alpha-Si<sub>3</sub>N<sub>4</sub> (P31c, #159), K<sub>Si</sub> center, at the 6c position, 4 × N at ⟨d⟩ = 1.74 Å, under the growth limit most favourable to the dopant (Δμ_K = -0.49 eV, Δμ_Si = -1.6 eV, zero = pure element) | r²SCAN with HSE06 band edges (remark: not converged with the cell's size; an unsure finite-size correction; not checked against measurements) | E<sub>form</sub> at the VBM (q = -3) 15.40 eV
cubic BAs, Ta<sub>i</sub> center, under the most favourable growth conditions for the dopant, Δμ_Ta = -1.83 eV relative to the elemental phase | r²SCAN with HSE06 band edges (remark: a lower state may be missing; not checked against measurements) | E<sub>form</sub> at the VBM (q = +2) 6.86 eV | E<sub>form</sub> at the VBM (q = +1) 6.96 eV | E<sub>form</sub> at the VBM (q = 0) 7.97 eV | E<sub>form</sub> at the VBM (q = -1) 9.50 eV | midgap formation energy 7.88 eV
α-AlF3 (R-3c), interstitial Ti, in the growth that favours it most, with chemical potentials relative to the elements of -0.13 eV for Ti | r²SCAN with HSE06 band edges (remark: a lower state may be missing; the guest may have taken a host atom's site; an unsure finite-size correction; not checked against measurements) | E<sub>form</sub> at the VBM (q = +4) -14.99 eV
hafnon (HfSiO<sub>4</sub>), Y<sub>Hf</sub> center, growth conditions chosen to minimise the dopant's formation energy, chemical potentials of -8.58 eV (Y) and -9.45 eV (Hf) referenced to the elements | r²SCAN with HSE06 band edges + a polaron self-interaction correction (remark: not checked against measurements) | E<sub>form</sub> at the VBM (q = 0) 2.15 eV
B-Ta<sub>2</sub>O<sub>5</sub> (C2/c, #15), H<sub>O</sub> center, at the 8f Wyckoff position with 2 Ta nearest neighbors averaging 1.92 Å, under the most favorable growth conditions for the defect, Δμ_H = -0.71 eV and Δμ_O = -4.29 eV with respect to the pure elements | r²SCAN with HSE06 band edges (remark: not checked against measurements) | E<sub>form</sub> at the VBM (q = +1) -2.62 eV | midgap formation energy -0.25 eV
wurtzite InN (P63mc), interstitial Ti, with chemical potentials relative to the elements of -3.77 eV for Ti | r²SCAN with HSE06 band edges + a hydrogenic model with r²SCAN's band mass (remark: an unsure finite-size correction; a lower state may be missing; not checked against measurements) | E<sub>form</sub> at the VBM (q = +3) 0.55 eV | E<sub>form</sub> at the VBM (q = +2) 1.18 eV | E<sub>form</sub> at the VBM (q = +1) 1.84 eV | E<sub>form</sub> at the VBM (q = 0) 2.51 eV
rutile TiO<sub>2</sub> (P4<sub>2</sub>/mnm, #136), Si<sub>O</sub> center, growth conditions chosen to minimise the dopant's formation energy, chemical potentials of -1.65 eV (Si) and -3.71 eV (O) referenced to the elements | r²SCAN with HSE06 band edges (remark: an unsure finite-size correction; not checked against measurements) | E<sub>form</sub> at the VBM (q = +6) -15.80 eV | midgap formation energy -5.66 eV
monoclinic ZrO<sub>2</sub> (P2<sub>1</sub>/c, #14), F<sub>i</sub> center, under the most favourable growth conditions for the dopant, Δμ_F = -2.81 eV relative to the elemental phase | r²SCAN with HSE06 band edges (remark: a lower state may be missing; not checked against measurements) | E<sub>form</sub> at the VBM (q = +2) -0.28 eV | E<sub>form</sub> at the VBM (q = -1) 3.89 eV | midgap formation energy 1.29 eV
InAl<sub>7</sub>N<sub>8</sub> (Cm, #8), Ge<sub>In</sub> center, ordered alloy, chemical potentials vs. elemental references: -0.1 eV (Ge), 0 eV (In) | r²SCAN with HSE06 band edges + a hydrogenic model with r²SCAN's band mass (remark: not checked against measurements) | E<sub>form</sub> at the VBM (q = 0) 1.01 eV
wurtzite ZnO (P63mc), Ge on Zn's site, in the growth that favours it most, with chemical potentials relative to the elements of 0 eV for Ge and -0.42 eV for Zn | r²SCAN with HSE06 band edges (remark: not checked against measurements) | E<sub>form</sub> at the VBM (q = +2) -4.08 eV | midgap formation energy -1.54 eV
zinc-blende GaAs, Sr<sub>Ga</sub> center, growth conditions chosen to minimise the dopant's formation energy, chemical potentials of -2.41 eV (Sr) and -0.72 eV (Ga) referenced to the elements | r²SCAN with HSE06 band edges + a polaron self-interaction correction (remark: not converged with the cell's size; not checked against measurements) | E<sub>form</sub> at the VBM (q = 0) 2.87 eV
Al<sub>7</sub>BN<sub>8</sub> (Cm, #8), P<sub>i</sub> center, ordered alloy, under the most favorable growth conditions for the defect, Δμ_P = 0 eV relative to the elemental phase | r²SCAN with HSE06 band edges (remark: a lower state may be missing; not checked against measurements) | E<sub>form</sub> at the VBM (q = +2) -0.55 eV | E<sub>form</sub> at the VBM (q = +1) 1.76 eV | E<sub>form</sub> at the VBM (q = 0) 4.77 eV | E<sub>form</sub> at the VBM (q = -1) 8.09 eV | E<sub>form</sub> at the VBM (q = -2) 12.53 eV | E<sub>form</sub> at the VBM (q = -3) 16.50 eV
cristobalite-like GeSe<sub>2</sub> (I-42d, #122), Ta<sub>Ge</sub> center, growth conditions chosen to minimise the dopant's formation energy, chemical potentials of -1.97 eV (Ta) and -0.06 eV (Ge) referenced to the elements | r²SCAN+rVV10 with HSE06 band edges (remark: an unsure finite-size correction; not checked against measurements) | E<sub>form</sub> at the VBM (q = -4) 10.02 eV | E<sub>form</sub> at the VBM (q = -5) 12.61 eV
sapphire (Al<sub>2</sub>O<sub>3</sub>), B<sub>i</sub> center, under the most favourable growth conditions for the dopant, Δμ_B = 0 eV relative to the elemental phase | r²SCAN with HSE06 band edges (remark: a lower state may be missing; not checked against measurements) | E<sub>form</sub> at the VBM (q = +2) -3.02 eV | E<sub>form</sub> at the VBM (q = +1) 1.75 eV | E<sub>form</sub> at the VBM (q = 0) 8.95 eV | E<sub>form</sub> at the VBM (q = -2) 21.23 eV | E<sub>form</sub> at the VBM (q = -3) 27.82 eV
HfZrO4 (Cmmm), Er on Hf's site, in the growth that favours it most, with chemical potentials relative to the elements of -8.1 eV for Er and -9.21 eV for Hf | r²SCAN with HSE06 band edges (remark: the host itself is unstable; the chemical potentials are unsure; the guest's 4f shell is frozen; not checked against measurements) | E<sub>form</sub> at the VBM (q = +1) 2.19 eV | E<sub>form</sub> at the VBM (q = -1) 2.52 eV | midgap formation energy -0.13 eV
hexagonal MoTe<sub>2</sub>, As<sub>Mo</sub> center, growth conditions chosen to minimise the dopant's formation energy, chemical potentials of -0.01 eV (As) and -0.92 eV (Mo) referenced to the elements | r²SCAN+rVV10 with HSE06 band edges (remark: not checked against measurements) | E<sub>form</sub> at the VBM (q = +1) 1.94 eV | E<sub>form</sub> at the VBM (q = 0) 2.23 eV | E<sub>form</sub> at the VBM (q = -1) 2.90 eV | E<sub>form</sub> at the VBM (q = -2) 3.99 eV | E<sub>form</sub> at the VBM (q = -3) 5.44 eV | midgap formation energy 2.23 eV